Task: estimate the PBE result for Heusler DyAg2In (remark: 4f moments left out).
Answer: net spin moment 0.00 Bohr magnetons per atom

Task: estimate the r²SCAN result for monoclinic Li2TcO3 [C2/m].
Answer: formation energy from the elements -2.01 eV per atom